PET-OMat-S (machine-learned potential) predicts that Hf3Nb2N5 (space group R-3m, No. 166) has a formation energy of -1.46 eV/atom. PET-OMAD-S (machine-learned potential) predicts that In3GaAl2N6 (space group P3m1) has a formation energy of -0.50 eV/atom. DFT-PBEsol gives Au4SnSiSb4 (space group Amm2, No. 38) a formation energy of 0.12 eV/atom. SevenNet-l3i5 (machine-learned potential) predicts that Ga4Al2N3As3 (space group P3m1, No. 156) has a formation energy of -0.22 eV/atom. DFT (r2SCAN) gives K5NaS3 (space group P-62m, No. 189) a formation energy of -1.08 eV/atom. DFT-PBEsol gives InSbSTe2 (space group R3m, No. 160) a formation energy of -0.06 eV/atom. DFT-PBE gives Hf2Ti2VN5 (space group C2/m, No. 12) (remark: doubtful: it includes the strain energy of another functional's geometry) a formation energy of -1.80 eV/atom. WC predicts that NaLiCu2Te2 (space group P-3m1, No. 164) has a formation energy of -0.47 eV/atom. PET-OMat-S (machine-learned potential) gives SnZrWS6 (space group P3m1, No. 156) (remark: doubtful: it includes the strain energy of another functional's geometry) a formation energy of -0.73 eV/atom. DFT (r2SCAN) gives Zr2WAlN4 (space group Cm, No. 8) a formation energy of -1.11 eV/atom. DFT (r2SCAN) gives Ni8GeSi7 (space group Cm, No. 8) (remark: doubtful: it includes the strain energy of another functional's geometry) a formation energy of -0.44 eV/atom. DFT-PBEsol gives Sc2In2AlN5 (space group R3m, No. 160) a formation energy of -1.00 eV/atom.